First-principles data

Hf5Al in Cmmm was studied in SCAN, where its density of states within about 0.2 eV of the Fermi level equals 1.013 states/eV per atom.
TaTi3Mo4 in Pmmm, #47 was studied in r2SCAN, where its density equals 9.217 g/cm³, its mean distance to the nearest neighbour equals 2.716 Å, its lattice constant a equals 3.175 Å, its lattice constant b equals 4.516 Å, its lattice constant c equals 8.902 Å and its mean distance from the Ti site to its 8 nearest neighbours equals 2.742 Å.